Simulation summary

r2SCAN+rVV10 run on bare Cu(111), reaction [C3H2N2]H* + HfCl4 → [C3H2N2]HfCl3* + HCl at a full inhibitor layer of imidazole (bound by imidazole → C3H3N2* + ½ H2; 6.1 per nm²), less one molecule per cell,, 1.48 nm² cell finished: reacting H-Cl distance at the transition state = 1.38 Å, reacting Hf-N distance at the transition state = 2.23 Å, reacting N-H distance at the transition state = 1.71 Å, reacting Hf-Cl distance at the transition state = 2.64 Å
r2SCAN+rVV10 run on OH-covered wurtzite CoO(0001) (5.7 bridging OH/nm²) as a model for the native oxide on Co, reaction O-H* + MoO2Cl2 → O-MoO2Cl* + HCl at a full inhibitor layer of 3-hexyne (bound by hexyne + H* → C6H11*; 2.8 per nm²), less one molecule per cell,, surface cell area 1.40 nm² finished: reacting H-Cl distance at the transition state = 1.50 Å, reacting Mo-O distance at the transition state = 1.89 Å, reacting O-H distance at the transition state = 1.25 Å, reacting Mo-Cl distance at the transition state = 3.31 Å
r2SCAN+rVV10 run on amorphous SiO2 with 4.1 OH per nm², reaction O-H* + MoO2Cl2 → O-MoO2Cl* + HCl at a full inhibitor layer of (dimethylamino)dimethyl(octyl)silane (bound by SiMe2(nOct)(NMe2) + H* → SiC10H23* + C2H7N; 2.8 per nm²), less one molecule per cell,, 1.45 nm² cell (remark: one patch of a glass that a learned potential made; the reference layer relaxed to a lower form; the slab has a lower form) finished: reacting H-Cl distance at the transition state = 1.51 Å, reacting Mo-O distance at the transition state = 1.97 Å, reacting O-H distance at the transition state (shortest of 3) = 0.99 Å, reacting O-H distance at the transition state (longest of 3) = 1.62 Å, reacting Mo-Cl distance at the transition state = 2.68 Å
r2SCAN+rVV10 run on amorphous HfO2 with 6.7 OH per nm², reaction O-H* + ZrCl4 → O-ZrCl3* + HCl at a full inhibitor layer of aniline (bound by aniline + OH* → C6H6N* + H2O; 4.2 per nm²), 1.19 nm² cell (remark: one patch of a glass that a learned potential made) finished: reacting H-Cl distance at the transition state = 1.45 Å, reacting Zr-O distance at the transition state (shorter of two) = 2.11 Å, reacting Zr-O distance at the transition state (longer of two) = 2.21 Å, reacting O-H distance at the transition state = 1.32 Å, reacting Zr-Cl distance at the transition state = 3.36 Å
r2SCAN+rVV10 run on amorphous WO3 slab with a surface OH density of 4.1 per nm², modeling the native oxide on tungsten, reaction O-H* + HfCl4 → O-HfCl3* + HCl at a full inhibitor layer of butylphosphonic acid (bound by BuPO3H2 + OH* → PC4H10O3* + H2O; 1.4 per nm²), less one molecule per cell,, surface cell area 1.46 nm² (remark: one patch of a glass that a learned potential made) finished: reacting H-Cl distance at the transition state = 1.44 Å, reacting Hf-O distance at the transition state = 2.09 Å, reacting O-H distance at the transition state = 1.36 Å, reacting Hf-Cl distance at the transition state = 2.67 Å